* Ni2Al3 (space group P-3m1), O at a vacancy of Ni near Ni on Al's site, replacing one 1a Al atom: RPBE + defect scattering theory (remark: not checked against measurements; it's magnetic in only some functionals) isotropic average of the dilute-limit defect resistivity per at.% 40.3 μΩ cm per at.%
* AlAu (space group P21/m), rearranged defect that replaces one Al with Cl, angle between the a and c axes of 92°: r2SCAN + defect scattering theory (remark: not checked against measurements; less reliable, as a host atom has left its site) isotropic average of the dilute-limit defect resistivity per at.% 29.8 μΩ cm per at.%, dilute-limit defect resistivity per at.% for current along a 40.3 μΩ cm per at.%, dilute-limit defect resistivity per at.% for current along b 32.1 μΩ cm per at.%, dilute-limit defect resistivity per at.% for current along c 16.9 μΩ cm per at.%
* Al3Cu2 (space group P-3m1), Va(Al)-O(i), Al(1a) vacancy: RPBE + defect scattering theory (remark: not checked against measurements; only metastable, as the same atoms are lower as a pair) isotropic average of the dilute-limit defect resistivity per at.% 25.3 μΩ cm per at.%
* ReAl6 (space group Cmcm), Va(Al)-C(i), Al vacancy at the 8f site: RPBE + defect scattering theory (remark: not checked against measurements; only the initial slope, as a whole at.% may add far less) isotropic average of the dilute-limit defect resistivity per at.% 122 μΩ cm per at.%
* Al3Zr (zirconium trialuminide) (space group I4/mmm), Va(Al)-N(i), vacant Al 4e position, D0_23 lattice: r2SCAN + defect scattering theory (remark: not checked against measurements) isotropic average of the dilute-limit defect resistivity per at.% 38.3 μΩ cm per at.%, dilute-limit defect resistivity per at.% for current along a 27.8 μΩ cm per at.%, dilute-limit defect resistivity per at.% for current along c 59.3 μΩ cm per at.%
* Ru2Si (space group Pnma), off-center O_Ru, 4c ruthenium site, first neighbor a silicon atom 2.44 Å away: RPBE + defect scattering theory (remark: not checked against measurements) isotropic average of the dilute-limit defect resistivity per at.% 56.4 μΩ cm per at.%
* Ta (tantalum) (space group Im-3m), Va(Ta)-O(i): r2SCAN + defect scattering theory dilute-limit defect resistivity per at.% 8.11 μΩ cm per at.%
* HfAl (space group Cmcm), added Hf atom, having taken the site of one Al, which it pushed off: r2SCAN + defect scattering theory (remark: not checked against measurements; less reliable, as a host atom has left its site; may depend on the cell's size) isotropic average of the dilute-limit defect resistivity per at.% 51.8 μΩ cm per at.%, dilute-limit defect resistivity per at.% for current along a 22.3 μΩ cm per at.%, dilute-limit defect resistivity per at.% for current along b 70.7 μΩ cm per at.%, dilute-limit defect resistivity per at.% for current along c 62.4 μΩ cm per at.%
* AuAl2 (purple plague) (space group Fm-3m), N at a vacancy of Au near Au on Al's site: r2SCAN + defect scattering theory (remark: not checked against measurements; spin-orbit coupling would change it) dilute-limit defect resistivity per at.% 21.0 μΩ cm per at.%
* PdSi (space group Pnma), off-center Cl on Pd's site: PBEsol + defect scattering theory (remark: not checked against measurements; only metastable, as the same atoms are lower as a pair) isotropic average of the dilute-limit defect resistivity per at.% 38.3 μΩ cm per at.%
* NiSi2 (space group Fm-3m), added Si atom, having taken the site of one Ni, which it pushed off: RPBE + defect scattering theory (remark: not checked against measurements; the real crystal may never be dilute in its defects; less reliable, as a host atom has left its site; another form may be the real one) dilute-limit defect resistivity per at.% 22.6 μΩ cm per at.%
* AlZr (space group Cmcm), Va(Zr)-N(i): RPBE + defect scattering theory (remark: not checked against measurements; only metastable, as the same atoms are lower as a pair) isotropic average of the dilute-limit defect resistivity per at.% 52.8 μΩ cm per at.%